| crystal | symmetry | case | functional | remark | result |
|---|---|---|---|---|---|
| RuNi3Ge2Si2 | Amm2 | +1% uniaxial strain along [010] | SG4 | - | computed band gap 0.0 eV |
| carbon dioxide (CO₂) | P4₂/mnm, tetragonal | - | mTASK | - | computed band gap 9.7 eV |
| C2H9N5S7 | P-1 | - | r2SCAN+D3(BJ) | - | energy of formation 0.1 eV/atom |
| CN | P-6m2, hexagonal | - | RPA@r2SCAN | - | energy relative to the Pnnm structure 2979 meV/atom |
| Pb₃SnSeTe₂S | Fmm2, orthorhombic | - | hybrid DFT (HSE06) | doubtful: the cells may differ in a second way, such as a distortion that only some of them made, so their differences needn't come from the stated change | computed band gap 0.6 eV |
| TaW4MoN6 | P-6m2 | - | PET-MAD-S 1.6 (machine-learned potential) | without LO-TO splitting | top optical phonon 508 cm-1 |
| PtCu3 | Pmm2 | -3% uniaxial strain along [010] | DFT-PBEsol | - | lattice constant a 2.802 Å; lattice constant b 4.086 Å; lattice constant c 4.330 Å; density 12.92 g/cm³; mean distance to the nearest neighbour 2.536 Å; shortest distance from Cu to its first shell of neighbours 2.532 Å |
| Mn₂Co₃NiAu₂N | Fmm2, orthorhombic | -1.5% biaxial strain in the (001) plane | hybrid DFT (HSE06) | - | computed band gap 0.0 eV |